First-principles data

At the r2SCAN+rVV10 level, a 2-atom Ni cluster on Ru(0001), with a full layer of H in fcc hollows (lowest form found, including any reaction with the surface) (remark: it reacts with the surface, and a lower structure may well be missing) shows a shortest Ni-Ni distance within the cluster of 2.38 Å, a shortest distance to a surface H atom of 1.60 Å, a net Bader charge on the cluster of 0.63 e, a net Hirshfeld spin moment on the cluster of 0.8 μB and an adhesion energy against the free cluster frozen in this shape (positive if bound) of 5.97 eV. At the PBEsol level, Ni_2 on clean distorted-cubic TaN(100) (minimum-energy surface-parallel geometry) (remark: a soft, vacancy-free slab, unlike the real crystal) shows a shortest Ni-Ni distance within the cluster of 2.33 Å, a shortest distance to a surface N atom of 1.80 Å, a net Bader charge on the cluster of -0.33 e, a net Hirshfeld spin moment on the cluster of 0.0 μB and an adhesion energy against the free cluster frozen in this shape (positive if bound) of 5.94 eV. At the r2SCAN+rVV10 level, a 2-atom Ni cluster on monolayer MoS2 (lowest flat-lying form) shows a shortest Ni-Ni distance within the cluster of 3.12 Å, a shortest distance to a surface S atom of 2.07 Å, a net Bader charge on the cluster of 0.77 e, a net Hirshfeld spin moment on the cluster of 0.0 μB and an adhesion energy against the free cluster frozen in this shape (positive if bound) of 5.68 eV. According to r2SCAN+rVV10, a 3-atom Ni cluster on TiN(111) terminated by a complete O layer at the positions of the next N layer (minimum-energy surface-parallel geometry) (remark: an idealized termination) has a shortest Ni-Ni distance within the cluster of 2.27 Å, a shortest distance to a surface O atom of 1.86 Å, a net Bader charge on the cluster of 1.30 e, a net Hirshfeld spin moment on the cluster of 3.6 μB and an adhesion energy against the free cluster frozen in this shape (positive if bound) of 4.52 eV.